orthorhombic NaZnInCl₄ (sodium zinc indium chloride) (#62) | the Bethe-Salpeter equation (on r2SCAN's bands) | binding energy of the lowest singlet exciton by the Bethe-Salpeter equation: 0.903 eV | height of the first bright exciton above the lowest singlet: 0.000 meV | separation of the lowest singlet from the first that isn't dark: 0.000 meV | total oscillator strength of the first bright exciton: 3.14 per nm³ | best-polarised oscillator strength of the first bright exciton: 9.4 per nm³ | height of the lowest singlet exciton above the lowest triplet: 1069.7 meV
rhombohedral BNH₂ (#160) | the Bethe-Salpeter equation (on r2SCAN's bands) | binding energy of the lowest singlet exciton by the Bethe-Salpeter equation: 0.427 eV | height of the first bright exciton above the lowest singlet: 330 meV | height of the lowest singlet exciton above the lowest triplet: 30.2 meV
kieserite (MgSO₄·H₂O), gap: G0W0 | the Bethe-Salpeter equation (on r2SCAN's bands) | binding energy of the lowest singlet exciton by the Bethe-Salpeter equation: 1.177 eV | height of the first bright exciton above the lowest singlet: 623 meV | separation of the lowest singlet from the first that isn't dark: 623 meV | total oscillator strength of the first bright exciton: 0.21 per nm³ | best-polarised oscillator strength of the first bright exciton: 0.6 per nm³ | height of the lowest singlet exciton above the lowest triplet: 301.8 meV
CsAsS2 (C2/m) | the Bethe-Salpeter equation (on r2SCAN's bands) | binding energy of the lowest singlet exciton by the Bethe-Salpeter equation: 0.590 eV | height of the lowest singlet exciton above the lowest triplet: 289.1 meV
trigonal Na₂BaO₂ (sodium barium oxide) (#164) | the Bethe-Salpeter equation (on r2SCAN's bands) | binding energy of the lowest singlet exciton by the Bethe-Salpeter equation: 0.543 eV | height of the first bright exciton above the lowest singlet: 0.000 meV | separation of the lowest singlet from the first that isn't dark: 0.000 meV | total oscillator strength of the first bright exciton: 4.26 per nm³ | best-polarised oscillator strength of the first bright exciton: 6.4 per nm³
sanmartinite (zinc tungstate) | the Bethe-Salpeter equation (on r2SCAN's bands) | binding energy of the lowest singlet exciton by the Bethe-Salpeter equation: 0.498 eV | height of the first bright exciton above the lowest singlet: 0.000 meV | total oscillator strength of the first bright exciton: 0.51 per nm³ | height of the lowest singlet exciton above the lowest triplet: 177.6 meV
rhombohedral CsAgF₆ (cesium silver fluoride) (#148) | the Bethe-Salpeter equation (on r2SCAN's bands) | binding energy of the lowest singlet exciton by the Bethe-Salpeter equation: 3.389 eV | height of the first bright exciton above the lowest singlet: 1593 meV | total oscillator strength of the first bright exciton: 0.12 per nm³ | height of the lowest singlet exciton above the lowest triplet: 489.6 meV
rhombohedral KScO₂ (potassium scandium oxide) (#166) | the Bethe-Salpeter equation (on r2SCAN's bands) | binding energy of the lowest singlet exciton by the Bethe-Salpeter equation: 0.917 eV | separation of the first bright exciton from the lowest singlet: 0.000 meV | total oscillator strength of the first bright exciton: 1.73 per nm³ | best-polarised oscillator strength of the first bright exciton: 2.6 per nm³ | height of the lowest singlet exciton above the lowest triplet: 176.5 meV
t-barium tetrafluorostannate | the Bethe-Salpeter equation (on r2SCAN's bands) | binding energy of the lowest singlet exciton by the Bethe-Salpeter equation: 0.939 eV | height of the first bright exciton above the lowest singlet: 0.000 meV | total oscillator strength of the first bright exciton: 6.46 per nm³ | best-polarised oscillator strength of the first bright exciton: 9.7 per nm³ | height of the lowest singlet exciton above the lowest triplet: 595.0 meV
monoclinic sodium dithiophosphate (Na₃PO₂S₂) (#8), gap: G0W0 | the Bethe-Salpeter equation (on r2SCAN's bands) | binding energy of the lowest singlet exciton by the Bethe-Salpeter equation: 1.614 eV | height of the first bright exciton above the lowest singlet: 0.000 meV | total oscillator strength of the first bright exciton: 0.23 per nm³ | best-polarised oscillator strength of the first bright exciton: 0.7 per nm³ | height of the lowest singlet exciton above the lowest triplet: 500.9 meV
cubic potassium orthovanadate (K₃VO₄) (#217), gap: G0W0 | the Bethe-Salpeter equation (on r2SCAN's bands) | binding energy of the lowest singlet exciton by the Bethe-Salpeter equation: 2.743 eV | separation of the first bright exciton from the lowest singlet: 286 meV | total oscillator strength of the first bright exciton: 0.98 per nm³ | best-polarised oscillator strength of the first bright exciton: 1.0 per nm³ | height of the lowest singlet exciton above the lowest triplet: 372.5 meV
L-SbOF (Pnma) | the Bethe-Salpeter equation (on r2SCAN's bands) | binding energy of the lowest singlet exciton by the Bethe-Salpeter equation: 0.491 eV | height of the first bright exciton above the lowest singlet: 34 meV | separation of the lowest singlet from the first that isn't dark: 34 meV | height of the lowest singlet exciton above the lowest triplet: 539.2 meV